{"compound": "one Rh adatom at the A step of Zn(0001), the step with a square microfacet", "method": "transition-state theory on r2SCAN+rVV10", "remark": "this method missed its lab check on barriers; the adatom is metastable, as it's lower once it enters or rearranges the surface; a lower route may have been missed; the adatom is partly embedded, or the surface buckles under it; the prefactor is assumed, and may be tenfold off", "ledge-diffusion hop rate per path along the step bottom at 25 °C [s⁻¹]": 5.7e+08, "ledge-diffusion hop rate per path along the step bottom at 100 °C [s⁻¹]": 4.6e+09, "ledge-diffusion hop rate per path along the step bottom at 250 °C [s⁻¹]": 5.4e+10, "ledge-diffusion hop rate per path along the step bottom at 400 °C [s⁻¹]": 2.3e+11}
{"compound": "Bi monomer at a close-packed step on Ir(100)", "method": "transition-state theory on r2SCAN+rVV10", "remark": "this method missed its lab check on barriers", "ledge-diffusion hop rate per path along the step bottom at 25 °C [s⁻¹]": 1100, "ledge-diffusion hop rate per path along the step bottom at 100 °C [s⁻¹]": 81000, "ledge-diffusion hop rate per path along the step bottom at 250 °C [s⁻¹]": 1.1e+07, "ledge-diffusion hop rate per path along the step bottom at 400 °C [s⁻¹]": 1.6e+08}
{"compound": "single Mn atom adsorbed at the B step edge (triangular microfacet) of Re(0001)", "method": "transition-state theory on r2SCAN+rVV10", "remark": "this method missed its lab check on barriers", "ledge-diffusion hop rate per path along the step bottom at 25 °C [s⁻¹]": 3.1e+08, "ledge-diffusion hop rate per path along the step bottom at 100 °C [s⁻¹]": 1.7e+09, "ledge-diffusion hop rate per path along the step bottom at 250 °C [s⁻¹]": 1.1e+10, "ledge-diffusion hop rate per path along the step bottom at 400 °C [s⁻¹]": 3.3e+10}
{"compound": "In monomer at a close-packed step on Mo(110)", "method": "transition-state theory on PBEsol with r2SCAN+rVV10's prefactor", "remark": "the same calculation in r2SCAN+rVV10 missed its lab check on barriers", "ledge-diffusion hop rate per path along the step bottom at 25 °C [s⁻¹]": 2.2e+07, "ledge-diffusion hop rate per path along the step bottom at 100 °C [s⁻¹]": 2.2e+08, "ledge-diffusion hop rate per path along the step bottom at 250 °C [s⁻¹]": 2.9e+09, "ledge-diffusion hop rate per path along the step bottom at 400 °C [s⁻¹]": 1.2e+10}
{"compound": "single Bi atom adsorbed at the B step edge (triangular microfacet) of Au(111)", "method": "transition-state theory on PBEsol with r2SCAN+rVV10's prefactor", "remark": "the same calculation in r2SCAN+rVV10 missed its lab check on barriers", "ledge-diffusion hop rate per path along the step bottom at 25 °C [s⁻¹]": 17000, "ledge-diffusion hop rate per path along the step bottom at 100 °C [s⁻¹]": 640000, "ledge-diffusion hop rate per path along the step bottom at 250 °C [s⁻¹]": 3.9e+07, "ledge-diffusion hop rate per path along the step bottom at 400 °C [s⁻¹]": 3.8e+08}
{"compound": "one Ti adatom at the A step of Zr(0001), the step with a square microfacet", "method": "transition-state theory on PBEsol", "remark": "the same calculation in r2SCAN+rVV10 missed its lab check on barriers; functionals disagree on its spin", "ledge-diffusion hop rate per path along the step bottom at 25 °C [s⁻¹]": 720000, "ledge-diffusion hop rate per path along the step bottom at 100 °C [s⁻¹]": 1.7e+07, "ledge-diffusion hop rate per path along the step bottom at 250 °C [s⁻¹]": 5.9e+08, "ledge-diffusion hop rate per path along the step bottom at 400 °C [s⁻¹]": 4.3e+09}